* T′-lanthanum cuprate, (100) plane strained biaxially by -2.25%: WC density of states within about 0.2 eV of the Fermi energy 0.189 states/eV per atom
* BaSr2PbSb2O (I4mm, #107): HSE06 cell volume per atom 31.1 Å³/atom
* intermetallic PtAl3 (Pm-3m, #221): AM05+SOC cell volume per atom 14.8 Å³/atom
* Si5C (P-6m2), -3% uniaxial strain along [1-100]: GFN1-xTB (tight binding) cell volume per atom 18.0 Å³/atom
* BaSr3O4 (Pm-3m), +2% biaxial strain in the (001) plane: optB88-vdW cell volume per atom 19.1 Å³/atom
* YCo2Ge2 (yttrium cobalt germanide) (I4/mmm, #139): PBEsol bulk resistivity × MFP, c direction 10.27 10⁻¹⁶ Ω m²
* intermetallic PdCu2Ga (P4/mmm, #123): BLYP density of states within about 0.2 eV of the Fermi energy 0.434 states/eV per atom, Fermi-surface average of v_F 6.566 10⁵ m/s
* wurtzite MgTe (P63mc), -0.75% biaxial strain in the (0001) plane: r2SCAN frequency of the lowest Γ-point optical mode (negative values denote imaginary frequencies) 41.04 1/cm, direction-averaged lattice contribution to the thermal conductivity at 300 K 15.21 W/mK, phonon thermal conductivity perpendicular to the c-axis at 300 K 14.24 W/mK, lattice thermal conductivity κ_L along c at 300 K 17.14 W/mK, average lattice thermal conductivity of the isotopically pure crystal at 300 K 15.99 W/mK